Calculated properties

intermetallic IrAg2CuAl4 (P3m1, trigonal) | PBEsol | C33 195.5 GPa | C44 31.84 GPa | ν_VRH 0.361 | longitudinal wave velocity of the polycrystalline aggregate 4.898 km/s | S-wave velocity of the polycrystalline material 2.283 km/s | ΘD (elastic) 306.9 K
CaSn2S5 (P-1), (010) surface, 12.8 Å film | r2SCAN | computed minimum direct band gap 1.220 eV
intermetallic Mo3Pt2Cu3 (P-4m2, tetragonal), Mo_Cu^0 defect (next to 4 Cu, 4 Mo and 4 Pt), vs. pure elements, 32 atoms/cell | r2SCAN | defect formation enthalpy ΔHf -0.22 eV
Zn3Mg3S5Se(010) surface (Cm, monoclinic), t_film = 11.8 Å | HSE06 | computed band-gap energy 3.71 eV